Computed values

hexagonal Pd2Si (No. 189), 0.2 at.% excess Pd by RPBE + transition-state theory with r²SCAN vibrations (remark: the same calculation in r2SCAN missed its lab check on diffusion in compounds; may not be converged with the cell's size; the crystal distorts easily, so it may depend on the cell; a lower path may exist) → Arrhenius activation energy of the c-axis mass-transport diffusion coefficient of complete formula units (not a tracer coefficient) at 300 °C 0.54 eV
adsorbate-free Ru(0001), O atom (bonded to N, and to Ru of the surface) of intact adsorbed N2O, coverage 0.99 per nm² by r²SCAN on r²SCAN+rVV10 geometries (remark: at best metastable, as a reacted form is lower) → ground-state Bader charge of O -0.60 e, Bader charge of O with the core hole (hole charge included) -0.45 e, ΔN_Bader of the adsorbate (core-hole state minus ground state, overestimates charge transfer) 0.80
the gas-phase protolysis GaF3 + HCOOH → Ga(HCOO)F2 + HF by transition-state theory with Eckart tunneling on ωB97M-V//ωB97X-D3(BJ) (remark: this method missed its lab check on rates; in ωB97M-V at 300 °C it's limited by collisions, so only an upper bound; overstated, as the saddle lies below the reactants) → log10 k_HPL at 100 °C (k in cm³/molecule/s) -9.4, log10 k_HPL at 200 °C (k in cm³/molecule/s) -9.4, log10 k_HPL at 300 °C (k in cm³/molecule/s) -9.4, log10 k_HPL at 400 °C (k in cm³/molecule/s) -9.6
clean (0001)-oriented α-Al2O3 surface, Si atom (in C6H16NSi; bonded to 2 H and N, and to O of the surface) of reacted SiH3(NiPr2) (split into C6H16NSi (on Al and O) and H (on Al)), coverage 0.73 per nm² by HSE06 ΔSCF on r²SCAN+rVV10 geometries (remark: its lab check passed, but had no case like this; other products may be lower) → Si 2p3/2 BE (vs. E_vac of the adsorbate-free surface, one-point calibration to experiment) 107.13 eV
substrate-free ZrO2 film 2 cation layers thick, cut parallel to the (110) plane of the tetragonal P42/nmc crystal, indexed on a 3.6 × 3.6 × 5.2 Å cell, bare, held to its symmetry by one-shot HSE06 on r²SCAN+rVV10 orbitals and geometries (remark: not checked against measurements) → E(parent bulk) − E(monoclinic P21/c bulk) 96.6 meV per cation
gas-phase ion-pair formation e⁻ + NiCl2(OMe2) → NiCl(OMe2)⁺ + Cl⁻ + e⁻ by PBE0-D3(BJ)//ωB97X-D3(BJ) (remark: not checked against measurements) → thermochemical threshold at 0 K 7.40 eV
two H trapped at one O vacancy in amorphous In–Ga–Zn–O with an In:Ga:Zn cation ratio of 2:3:1, mean over sites by DFT-HSE06 (remark: a learned potential made the glass; not checked against measurements) → reaction energy of H2 gas with the vacancy to fill it, per H atom, charge 0 empty and 0 filled, Fermi level at the conduction band edge (CBM), negative if favorable 0.27 eV, reaction energy of H2 gas with the vacancy to fill it, per H atom, charge +2 empty and 0 filled, Fermi level at the conduction band edge (CBM), negative if favorable 0.09 eV
cubic NiSi2 (No. 225), B_Ni by RPBE (remark: not checked against measurements; the real crystal may never be dilute in its defects) → E_f − E_f,min for B sites, Ni-rich limit bounded by zero native defect formation energy 0.74 eV, E_f − E_f,min for B sites, Si-rich limit bounded by zero native defect formation energy 0.00 eV, defect formation energy relative to the lowest-energy B site, with chemical potentials halfway between their extremes 0.00 eV
non-crystalline InGaZnO4 carrying 6.9 OH per nm² of surface, intact adsorbed NH3, coverage 0.86 per nm² by r²SCAN on r²SCAN+rVV10 geometries (remark: one small patch, and a learned potential made the glass; the surface is metastable, as it has a lower form) → adsorption-induced vacuum level shift ΔE_vac (relative to the surface without adsorbate) -0.53 eV
bare Mo(110), reaction Mo(cht)(CO)3 → Mo(cht)(CO)3* (between the inhibitors; Mo(cht)(CO)3 = tricarbonyl(cycloheptatriene)molybdenum) at a full inhibitor layer of ethanol (bound by EtOH → C2H5O* + ½ H2; 5.9 per nm²), 1.54 nm² cell by optB88-vdW//r²SCAN+rVV10 (remark: not checked against measurements; the inhibitors move aside, over an unknown barrier; the top may be a constrained point on the way into the layer) → ΔETS (vs. separated reactants) 1.32 eV, surface reaction barrier starting from the adsorbed state 2.07 eV
first transition state in the aqueous cleavage of the Si-C bond of Si(CH2SiH3)2F-CH2SiH3 (a cluster model of SiC or SiCO) by OH⁻, 3 further explicit waters, etchant at 1 mol/L, associative path; at this point: Si-O forms by ωB97M-V/SMD//B3LYP-D4 → bond order (Wiberg) of the Si–C linkage to the departing fragment 0.82, q_IAO(central Si) 1.61 e, IAO charge on the leaving C -1.09 e, bond order (Wiberg) of the nascent Si–O bond 0.09
substrate-free HfO2 film 6 cation layers thick, cut parallel to the (101) plane of the tetragonal P42/nmc crystal, indexed on a 3.6 × 3.6 × 5.2 Å cell, bare, doped with 2 La for Hf and 1 O vacancy per 45 Å² cell, dopants in the second cation layer by PBEsol on r²SCAN+rVV10 geometries (remark: not checked against measurements; the doped film is only metastable) → dopant solution energy (source: hexagonal La2O3, sink: monoclinic HfO2) -0.423 eV per La, vacuum-level step change ΔΔE_vac (doped minus undoped, dopant side minus opposite side) -1.26 eV
Ni adatom on a freestanding 2H-MoTe2 monolayer by rev-vdW-DF2 → preferred charge state when the Fermi level lies at the middle of the band gap 0.00 e
reaction SiC* → C* + Si* on Al-terminated RuAl(100) by rev-vdW-DF2 (remark: this method missed its lab check) → Ea from the adsorbed reactant 0.97 eV
Si, Bi_Si by DD-RSH-CAM (remark: a further charge may be stable; this method missed its lab check) → most positive stable charge state 1 e, lowest stable charge state 0.00 e
surface reaction Al(C2H5)2(acac)(ads) → Al(C2H5)2(ads) + acac(ads) on Al/Ni-terminated NiAl(110), acac: acetylacetonate by rev-vdW-DF2 (remark: this method puts whole depositions too far uphill) → reaction energy with each species adsorbed separately 0.45 eV
α-ZrSb2, r2SCAN structure, axes c < a < b by r²SCAN + Boltzmann transport with a constant mean free path (remark: this method missed its lab check; the mean Hall coefficient's sign depends on the scattering that is assumed; the bands' parts of the mean Hall coefficient nearly cancel, so unequal scattering could change even its sign; so anisotropic that a polycrystal's value can lie far from the mean) → low-field Hall coefficient R0 for H ∥ a at T = 295 K 27.8 ×10⁻¹⁰ m³/C, ordinary Hall effect (OHE) coefficient in a weak b-axis magnetic field at 295 K (negative for electrons) 19.2 ×10⁻¹⁰ m³/C, weak-field ordinary Hall constant at 295 K for a c-axis field (positive if hole-like) -43.0 ×10⁻¹⁰ m³/C, ordinary RH at 295 K (low-field limit, directional average, negative if electron-like) 1.34 ×10⁻¹⁰ m³/C
amorphous In-Ga-Zn-O (In:Ga:Zn = 10:1:1), O atom (bonded to 2 In and 1 Zn at 1.93 to 2.15 Å), defect-free, quenched sample 3 by r²SCAN with semicore states (remark: such values missed their lab check; a learned potential made the glass) → nuclear quadrupole coupling constant C_Q of ¹⁷O 3.41 MHz
(101) face of alpha-cristobalite (SiO2) bearing 4.9 fluorine atoms per square nanometer, Al atom (bonded to 2 C and Cl, and to F of the surface) of intact adsorbed AlMe2Cl, coverage 0.61 per nm² by r²SCAN ΔSCF on r²SCAN+rVV10 geometries (remark: not checked against measurements) → Al 2p3/2 core-level shift with respect to Al bound to 2 C and Cl in gaseous dimethylaluminum chloride -0.77 eV, initial-state part of the Al 2p3/2 shift (relative to Al bonded to 2 C and Cl in gaseous AlMe2Cl) -0.12 eV, final-state (screening) part of the Al 2p3/2 shift (relative to Al bonded to 2 C and Cl in gaseous AlMe2Cl) -0.65 eV
N vacancy close to the GaN(0001)/Al2O3 interface, 1.5 Å into the GaN from interface 1, the Ga face, (0001), of GaN against Al2O3, at a site bonded to 4 Ga by DFT-HSE06 (remark: one site in one model; the defect moves or rebonds away from this site; this method missed its lab check) → Fermi contact coupling of 69Ga at the atom carrying the most spin, charge state +2 2605.5 MHz
fluorine incorporated in place of oxygen in an amorphous In-Zn-O network (In-to-Zn ratio of 5 to 1), at an O site originally bonded to In at 2.09 Å, In at 2.10 Å, In at 2.16 Å, Fermi level at the conduction band minimum, against ½F2 and ½O2 by HISS (remark: a learned potential made the glass; not checked against measurements; one site in one model; may include the glass's own relaxation; the ion has left its site, so it's more like an interstitial near a neutral vacancy) → ΔEf (charge -1) 0.63 eV
isolated neutral He–Mn atom pair, lowest electronic state found, spin-unrestricted by scalar-relativistic MP2 (remark: unlike r2SCAN's) → N↑ − N↓ at 0.35 Å separation 3, N↑ − N↓ at 0.4 Å separation 3, N↑ − N↓ at 1.2 Å separation 3
hydrogen interstitial defect in a-In-Ga-O, In/Ga = 1/2 by DFT-r2SCAN (remark: a learned potential made the glass; not checked against measurements; the RPA puts such levels lower in energy; some of its traps are shallow in r2SCAN, and may ionise in a larger cell) → spread (1σ) of the +1/-1 defect transition level over sites 0.21 eV, standard deviation over sites of the transition level ε(+1/-1), including any exothermic hop at each charge 0.21 eV
reaction of MoO2Cl2 with N2H4 to form MoO2(NH2NH)Cl and HCl in the gas phase by transition-state theory with Eckart tunneling on CCSD(T)//ωB97X-D3(BJ) (remark: the same calculation in ωB97M-V missed its lab check on rates; its basis overbinds saddles with such heavy atoms, so the barrier is probably too low) → log10 k_HPL at 100 °C (k in cm³/molecule/s) -17.8, log10 k_HPL at 200 °C (k in cm³/molecule/s) -17.2, log10 k_HPL at 300 °C (k in cm³/molecule/s) -16.8, log10 k_HPL at 400 °C (k in cm³/molecule/s) -16.5